Calculated properties

compound	space group	case	functional	remark	result
2-atom Ta cluster on bare CoSi<sub>2</sub>(111), ending in a Si-Co-Si trilayer	-	best structure from the search, no reaction with the substrate	RPBE	the same calculation in r2SCAN+rVV10 missed its lab check	E<sub>b</sub>/n relative to isolated adatoms (positive = attractive) -1.08 eV; reaction energy for cluster(N) → cluster(N−1) + isolated adatom, all adsorbed -2.16 eV; E<sub>form</sub> per atom (vs. bulk metal) 1.05 eV; average binding energy per atom of the supported cluster, free-atom reference (positive = bound) 6.43 eV
TS for inward diffusion of H at Mo(111)	-	end states: most stable surface site and most stable subsurface site down to 2.15 Å, moving atom: the most weakly adsorbed of 5 H per cell (9.7 nm⁻²), others remain adsorbed	rev-vdW-DF2	-	height of the hydrogen atom over the uppermost atoms of the pristine surface -1.59 angstrom; distance between H and the closest Mo atom 1.79 angstrom; distance between H and its nearest H neighbour in the adsorbed layer 3.28 angstrom; atoms-in-molecules (AIM) charge of hydrogen -0.46 e
bare Ge(100), with buckled dimers (p(2×2))	-	band of the C-H stretch of CH3 bonded to N (the lower in wavenumber of 2 such; one mode per cell) at the reacting site after the step Hf(NEtMe)4 → Hf(NEtMe)3* + NEtMe*, 1.3 nm² cell	r2SCAN+rVV10	the product may have lower forms	avg. bond length (stretching bonds) 1.105 angstrom; Cartesian spring constant between the bonded atoms along the internuclear axis 26.1 eV/Å²
product complex for the gas-phase ligand-exchange reaction In(CH<sub>3</sub>)<sub>3</sub> + SiF<sub>4</sub> → In(CH<sub>3</sub>)<sub>2</sub>F + SiF<sub>3</sub>CH<sub>3</sub>	-	S = 0	ωB97X-D3(BJ)	-	Si–C distance (bond formed in the reaction) 1.85 angstrom; MBO of the Si–C bond that forms in the reaction 1.15
tetragonal ordered In<sub>0.5</sub>Al<sub>0.5</sub>P	P-4m2	Sn substituting for P, atoms exchanged with reservoirs of the pure elements	r2SCAN with HSE06 band edges	not checked against measurements	energy of defect formation with the Fermi level at the gap centre 2.50 eV; lowest-formation-energy charge state at midgap -1 e
solid Hf(C5H9N2)4 (C5H9N2 has SMILES CC(=N)C=C(C)[NH-])	-	molecular solid, space group: P21/c, formula units per primitive cell: 8, packing: hypothetical, from the Zr analog	PBE0-D4//rev-vdW-DF2	the same calculation in rev-vdW-DF2 missed its lab check on differences between like compounds	vibrationless sublimation energy Δ<sub>sub</sub>E at 0 K 143.3 kJ mol⁻¹; subl. enthalpy (298 K, ΔE<sub>static</sub> − 2RT approximation) 138.3 kJ mol⁻¹; DFT-D4 dispersion term in the electronic sublimation energy 164.8 kJ mol⁻¹
Σ7 (21-30)[0001] symmetric tilt grain boundary in hcp Ru	-	tension ⊥ GB, T = 0 K, fixed lateral cell, 54-site bicrystal, min. width 4.3 Å, GB–GB distance 12 Å, E<sub>cut</sub> 450 eV, ε vs. clean bicrystal length, tension > 0	RPBE	-	normal stress at 0% elongation 0.1 GPa; normal stress at 3% elongation 11.3 GPa; normal stress at 6% elongation 19.2 GPa; normal stress at 9% elongation 24.7 GPa; normal stress at 12% elongation 26.8 GPa; normal stress at 12.75% elongation 26.8 GPa
In-Ga-Zn oxide (amorphous, 3:2:1 metal atomic ratio)	-	O atom (bonded to 1 In and 1 Ga; to 1 In and 2 Ga without the defect; 1.40 Å from the defect) at an O vacancy with two H 2.1 and 4.1 Å away (charge +2; as one H on metal and a hydroxyl; the missing O was bonded to 1 In and 2 Ga; the metals nearest to the vacant site are Ga at 2.4 Å, In at 2.5 Å, Ga at 2.6 Å, In at 3.2 Å and In at 3.3 Å)	LAK on r2SCAN geometries	such values missed their lab check; a learned potential made the glass	¹⁷O QCC (C_Q) -4.69 MHz